DFT results

Q: What does r2SCAN meta-GGA give for AgAl (Pmmn)?
A: The density of states within about 0.2 eV of the Fermi level is 0.222 states/eV per atom and the mean Fermi velocity is 8.896 10⁵ m/s.

Task: estimate the HSE06 hybrid DFT result for a (11-20)-oriented intermetallic Pt2SnBi surface (P-6m2) (8.5 Å thick) (remark: doubtful).
Answer: density of states within about 0.2 eV of the Fermi level 0.450 states/eV per atom

Task: estimate the vdW-DF result for a free-standing 2D crystal of CoTeBr (Pmmn) (2-layer slab).
Answer: density of states within about 0.2 eV of the Fermi level 0.466 states/eV per atom and largest spin moment on one atom 0.017 μB

Task: estimate the EV93 result for the (11-20) surface plane of strontium lanthanum silver germanide SrLaAg2Ge2 (P-3m1) (4.5 Å thick) (remark: doubtful).
Answer: density of states within about 0.2 eV of the Fermi level 0.793 states/eV per atom

Task: estimate the HSE06 hybrid DFT result for a (001)-oriented intermetallic V10Mn surface (C2/m) (14.6 Å thick).
Answer: density of states within about 0.2 eV of the Fermi level 0.921 states/eV per atom

Task: estimate the HSE06 hybrid DFT result for a (10-10)-oriented intermetallic Sc2Co3Al surface (P63/mmc) (8.7 Å thick) (remark: doubtful).
Answer: density of states within about 0.2 eV of the Fermi level 0.403 states/eV per atom and spin polarisation near the Fermi level 5.25 %

Task: estimate the HSE06 hybrid DFT result for a (100)-oriented film of intermetallic LaIrAl3 (ca. 9 Å thick) (remark: doubtful).
Answer: density of states within about 0.2 eV of the Fermi level 0.489 states/eV per atom

Q: What does DFT-LDA give for intermetallic Mg4Pt2Ag (R-3m)?
A: The density of states within about 0.2 eV of the Fermi level is 0.350 states/eV per atom.

Q: What does HSE06 hybrid DFT give for a (10-10)-oriented intermetallic La3CoAl3Sn2 surface (P-62m) (12.8 Å thick)?
A: The density of states within about 0.2 eV of the Fermi level is 0.446 states/eV per atom.

Q: What does DFT (PBEsol) give for a (11-20)-oriented intermetallic TiRhZn surface (P-3m1) (4.3 Å thick) (remark: doubtful: the average over energy may be far from the value at the Fermi level itself, and can even change the other way)?
A: The density of states within about 0.2 eV of the Fermi level is 0.829 states/eV per atom.

Q: What does BEEF-vdW give for the (100) surface of Ni3In (I4/mmm) (3.8 Å film)?
A: The density of states within about 0.2 eV of the Fermi level is 1.372 states/eV per atom, the spin polarisation near the Fermi level is -49.16 % and the largest spin moment on one atom is 0.524 μB.

Task: estimate the DFT (PBEsol) result for the (11-20) surface plane of yttrium nitride Y5N (R-3m) (5.2 Å thick).
Answer: density of states within about 0.2 eV of the Fermi level 1.718 states/eV per atom

Task: estimate the DFT (PBEsol) result for a (110)-oriented intermetallic Sc2PdCu2 surface (I4/mmm) (11.6 Å thick).
Answer: density of states within about 0.2 eV of the Fermi level 0.600 states/eV per atom

Q: What does r²SCAN+rVV10 give for the nickel silicide Ni2Si (P4/nmm)?
A: The density of states within about 0.2 eV of the Fermi level is 0.204 states/eV per atom.

Q: What does HSE06 hybrid DFT give for the (110) surface of Fe3Pt2Ni (P4/mmm) (5.6 Å film)?
A: The density of states within about 0.2 eV of the Fermi level is 0.373 states/eV per atom, the spin polarisation near the Fermi level is -52.12 % and the largest spin moment on one atom is 3.536 μB.

Q: What does DFT-LDA give for the (11-20) surface plane of yttrium scandium nitride YSc2N (R-3m) (9.7 Å thick)?
A: The density of states within about 0.2 eV of the Fermi level is 1.069 states/eV per atom.